First-principles data

Calculations on Co4Ir3Ni [C222, #21] with PET-OMat-S (machine-learned potential) yield a shear modulus (Hill average) of 122.5 GPa, a Young's modulus (Hill average) of 301.9 GPa, a highest zone-centre vibration of the computed cell of 241.3 cm⁻¹, an energy of mixing from IrCo and NiCo in the I41/amd structure of 21.87 meV/atom, a Poisson's ratio (Hill average) of 0.233 and a longitudinal speed of sound in a polycrystal of 4.881 km/s.

Calculations on Pb2AlNbO6 [Fm-3m] with SevenNet-0 (machine-learned potential) yield a shear modulus (Hill average) of 76.14 GPa, a Young's modulus (Hill average) of 198.1 GPa, an elastic constant C11 of 248.7 GPa, an elastic constant C12 of 124.7 GPa, an elastic constant C44 of 87.38 GPa and a Poisson's ratio (Hill average) of 0.301.

With PET-OMat-S (machine-learned potential), we obtain for CuHg2GaS4 [I-42m] a shear modulus (Hill average) of 23.40 GPa, a Young's modulus (Hill average) of 61.97 GPa, an elastic constant C11 of 76.03 GPa, an elastic constant C12 of 47.85 GPa, an elastic constant C13 of 49.83 GPa and an elastic constant C33 of 82.07 GPa.

With PET-OMAD-S (machine-learned potential), we obtain for ordered LiMg0.5Zn0.5As [P-4m2, #115] a shear modulus (Hill average) of 17.20 GPa, a Young's modulus (Hill average) of 45.01 GPa, an elastic constant C11 of 96.00 GPa, an elastic constant C12 of 10.30 GPa, an elastic constant C13 of 15.26 GPa and an elastic constant C33 of 78.84 GPa.

With SevenNet-0 (machine-learned potential), we obtain for In3Ga2As2Bi3 [R3m, #160] a shear modulus (Hill average) of 10.92 GPa, a Young's modulus (Hill average) of 29.66 GPa, an elastic constant C11 of 47.01 GPa, an elastic constant C12 of 26.48 GPa, an elastic constant C13 of 27.62 GPa and an elastic constant C33 of 58.42 GPa.

Calculations on Al2La2Se [R-3m, #166] with PET-MAD-S 1.6 (machine-learned potential) yield a shear modulus (Hill average) of 33.99 GPa, a Young's modulus (Hill average) of 86.05 GPa, an elastic constant C11 of 112.2 GPa, an elastic constant C12 of 38.43 GPa, an elastic constant C13 of 41.26 GPa and an elastic constant C33 of 87.92 GPa.

With DFT-PBEsol, we obtain for AuCuBa4O4Cl2 [C2/m, #12] a shear modulus (Hill average) of 14.87 GPa, a Young's modulus (Hill average) of 40.40 GPa, a highest zone-centre vibration of the computed cell of 629.7 cm⁻¹, an energy of mixing from Ba2AuO2Cl and Ba2CuO2Cl in the R-3m structure of 0.499 meV/atom, a Poisson's ratio (Hill average) of 0.358 and a longitudinal speed of sound in a polycrystal of 3.562 km/s.

With MACE-MPA-0 (machine-learned potential), we obtain for ordered Cs0.5K0.5H [R3m, #160] a shear modulus (Hill average) of 8.87 GPa, a Young's modulus (Hill average) of 22.70 GPa, an elastic constant C11 of 28.56 GPa, an elastic constant C12 of 12.93 GPa, an elastic constant C13 of 8.83 GPa and an elastic constant C33 of 36.68 GPa.

With MACE-MPA-0 (machine-learned potential), we obtain for InScGaN3 [P2/m, #10] a shear modulus (Hill average) of 92.66 GPa, a Young's modulus (Hill average) of 236.6 GPa, a Poisson's ratio (Hill average) of 0.277, a longitudinal speed of sound in a polycrystal of 6.784 km/s, a transverse speed of sound in a polycrystal of 3.769 km/s and an elastic Debye temperature of 553.4 K.

With MACE-MPA-0+D3(BJ) (machine-learned potential), we obtain for ordered Hf0.25Zr0.25Ti0.5S2 [P3m1, #156] a shear modulus (Hill average) of 25.44 GPa, a Young's modulus (Hill average) of 63.42 GPa, an elastic constant C11 of 152.1 GPa, an elastic constant C12 of 32.47 GPa, an elastic constant C13 of 13.10 GPa and an elastic constant C33 of 38.32 GPa.

Calculations on LiNaS [F-43m, #216] with DFT-PBEsol yield a shear modulus (Hill average) of 13.37 GPa, a Young's modulus (Hill average) of 35.50 GPa, an elastic constant C11 of 65.81 GPa, an elastic constant C12 of 18.64 GPa and an elastic constant C44 of 8.97 GPa.

Calculations on ZnCdMgS3 [Imm2, #44] with PET-MAD-S 1.6 (machine-learned potential) yield a shear modulus (Hill average) of 22.50 GPa, a Young's modulus (Hill average) of 60.44 GPa, a Poisson's ratio (Hill average) of 0.343, a longitudinal speed of sound in a polycrystal of 5.055 km/s, a transverse speed of sound in a polycrystal of 2.473 km/s and an elastic Debye temperature of 293.2 K.

Calculations on AuNiCo4 [P4/mmm, #123] with MACE-MPA-0 (machine-learned potential) yield a shear modulus (Hill average) of 78.94 GPa, a Young's modulus (Hill average) of 206.9 GPa, an elastic constant C11 of 317.5 GPa, an elastic constant C12 of 88.92 GPa, an elastic constant C13 of 152.7 GPa and an elastic constant C33 of 221.9 GPa.

With PET-MAD-S 1.6 (machine-learned potential), we obtain for Pt2Cs3FrH4 [Amm2, #38] a shear modulus (Hill average) of 5.18 GPa, a Young's modulus (Hill average) of 13.76 GPa, a highest zone-centre vibration of the computed cell of 1987 cm⁻¹, a Poisson's ratio (Hill average) of 0.327, a longitudinal speed of sound in a polycrystal of 1.798 km/s and a transverse speed of sound in a polycrystal of 0.911 km/s.

With vdW-DF3-opt1, we obtain for TlLiO [R-3m, #166] a shear modulus (Hill average) of 21.51 GPa, a Young's modulus (Hill average) of 53.70 GPa, an elastic constant C11 of 86.06 GPa, an elastic constant C12 of 31.57 GPa and an elastic constant C13 of 14.89 GPa.

With DFT (LDA), we obtain for Sr2TeCl2 [P-3m1, #164] a shear modulus (Hill average) of 19.10 GPa, a Young's modulus (Hill average) of 50.29 GPa, an elastic constant C11 of 65.25 GPa, an elastic constant C12 of 34.40 GPa and an elastic constant C13 of 37.00 GPa.